{"compound": "pristine GaN(10-10) surface", "system": "reaction H2 → H* + H* (dissociative adsorption), lateral cell area of 0.99 nm²", "method": "r²SCAN+rVV10", "length of the new H-N bond in the product [Å]": 1.02, "length of the new H-Ga bond in the product [Å]": 1.57}